Computed values

r2SCAN+rVV10 gives P63/mmc Hf(0001) on P63/mmc Li3P(0001) (remark: this method failed a lab check: work of separation) a work of separation of 1.16 J/m².
r2SCAN+rVV10 predicts that SiO2(001) (P41212)/InSe(0001) (P-6m2) has a work of separation of 0.603 J/m², a shortest distance across of 2.18 Å and an interface dipole of 2.44 eV.
r2SCAN+rVV10 predicts that Fm-3m LiBr(110) on F-43m GaP(110), fit 2 has a work of separation of 0.745 J/m², a shortest distance across of 2.63 Å and an interface dipole of -0.884 eV.
r2SCAN+rVV10 gives Mo(110) on Nb2C(0001) (anti-CdI2 structure) a work of separation of 5.32 J/m², a work of adhesion (at most twice the metal's surface energy) of 5.32 J/m², a contact angle of 54.7 degrees and a spacing of 2.41 Å.